Simulation summary

r2SCAN meta-GGA predicts that a Ga atom (bonded to 4 O; to 5 O without the defect; 2.22 Å from the defect) at an O vacancy holding one H (charge +1; as H on metal; the missing O was bonded to 3 Ga; nearest metals Ga at 1.9 Å, Ga at 2.2 Å, Ga at 2.2 Å, Ga at 3.2 Å and Ga at 3.4 Å) in amorphous form of Ga2O3 (remark: such values missed their lab check; a learned potential made the glass) has a quadrupole interaction constant C_Q of the ⁷¹Ga nucleus of 52.2 MHz and an electric field gradient asymmetry parameter of 0.11.
LAK on r2SCAN geometries gives a Ga atom (with a share of the trapped electrons; neighbours O at 1.94, 1.97 and 2.06 Å; nearest metal Zn at 2.44 Å; 3.0 Å from the defect) at interstitial H (charge -1; as a hydroxyl; nearest metals Ga at 2.4 Å, Zn at 2.7 Å, Ga at 2.7 Å, Ga at 3.0 Å and Zn at 3.1 Å) in amorphous gallium zinc oxide with an atomic Ga:Zn ratio of 2:1 (remark: such values missed their lab check; a learned potential made the glass; metals trap two of the electrons) a quadrupole interaction constant C_Q of the ⁷¹Ga nucleus of -25.2 MHz and an electric field gradient asymmetry parameter of 0.77.
LAK on r2SCAN geometries predicts that a Ga atom (bonded to 5 O; 3.95 Å from the defect) at interstitial H (charge +1; as a hydroxyl; nearest metals Ga at 2.4 Å, Ga at 2.4 Å, Ga at 2.6 Å, Zn at 2.7 Å and Zn at 3.1 Å) in amorphous Ga-Zn oxide (Ga:Zn = 5:1) (remark: such values missed their lab check; a learned potential made the glass) has a quadrupole interaction constant C_Q of the ⁷¹Ga nucleus of 17.6 MHz.
r2SCAN meta-GGA predicts that a Ga atom (bonded to 4 O; 3.61 Å from the defect) at an O vacancy (charge +2; the missing O was bonded to 1 In and 2 Ga; nearest metals Ga at 2.1 Å, In at 2.1 Å, Ga at 2.6 Å, Ga at 3.0 Å and In at 3.5 Å) in amorphous InGaZnO_x (In/Ga/Zn molar ratio 1/4/1) (remark: such values missed their lab check; a learned potential made the glass) has a quadrupole interaction constant C_Q of the ⁷¹Ga nucleus of 17.1 MHz and an electric field gradient asymmetry parameter of 0.86.